Simulation summary

1. atomic Si adsorbed on Si-terminated tetragonal WSi2(112) precovered with 12.9 O per nm², in-plane cell area 1.24 nm²: rev-vdW-DF2 (remark: the surface itself rearranges; the layer rearranges into a higher form than its reference, and a lower one may exist; may include a further rebuilding of the surface) shortest Si_ads–Si_surf distance 2.30 Å, shortest Si-W distance (adsorbate Si, surface W) 2.92 Å